Ti3GeO8 (space group P2/m, #10), temperature: 300, grain: 20, mass of: Ge, mass: 47.9 by Boltzmann equation in the hybrid HSE06, with Ge's mass set to 47.9 => orientationally averaged κph at T = 300 K from the BTE with HSE06 force constants and an artificial mass for one element 5.47 W m-1 K-1, largest principal value of the HSE06 BTE lattice thermal conductivity tensor at 300 K after mass substitution on one element 8.16 W m-1 K-1, smallest eigenvalue of κ_lat (HSE06, phonon BTE, T = 300 K, one element's mass altered) 3.77 W m-1 K-1, ratio of maximum to minimum directional lattice thermal conductivity at 300 K from the Boltzmann transport equation with HSE06 and a modified atomic mass for one element 2.17, isotopically pure κ_lat at 300 K (orientational average, phonon BTE, HSE06, mass substitution on one element) 5.48 W m-1 K-1, mean relative phonon linewidth at 300 K (BTE, HSE06, one element's mass changed) 6.01 %
GeSiS4 (space group I-4) by Boltzmann equation in r²SCAN+rVV10 => wave-like tunneling fraction of the lattice thermal conductivity at 300 K from the Boltzmann transport equation with r2SCAN 1.00 %, ratio of maximum to minimum directional lattice thermal conductivity at 300 K from the Boltzmann transport equation with the r2SCAN functional 1.46, κ_lat along the lowest-conductivity axis (T = 300 K, BTE, r²SCAN) 7.79 W m-1 K-1, mean relative phonon linewidth at 300 K (BTE, r2SCAN) 0.70 %, orientation-averaged phonon thermal conductivity at 300 K from r²SCAN Boltzmann transport calculations 9.00 W m-1 K-1
SrCuP (space group P63/mmc, #194) by r²SCAN => volume 20.7 Å³/atom
MgZnSi2P4 (space group I-4) by r²SCAN => maximum directional lattice thermal conductivity at 300 K from the Boltzmann transport equation with r2SCAN 19.50 W m-1 K-1